Calculated properties

According to transition-state theory on r²SCAN+rVV10, the reaction O-[C6H12BO2]* + Hf(NMe2)4 → O-Hf(NMe2)3* + [C6H12BO2]NMe2 (Hf(NMe2)4 = tetrakis(dimethylamido)hafnium) at a full inhibitor layer of pinacolborane (bound by HBpin + H* → BC6H12O2* + H2; 3.3 per nm²) on amorphous HfO2 with 6.7 OH per nm² (1.19 nm² cell, gas at 10 Pa) (remark: not checked against measurements; from a constrained structure, not a true saddle; one patch of a glass that a learned potential made; with estimated vibrations) has a log10 of the prefactor of the reaction from the adsorbed state in s⁻¹ (250 °C) of 7.5 and a log10 of the rate constant of the reaction from the adsorbed state in s⁻¹ (250 °C) of -56.6.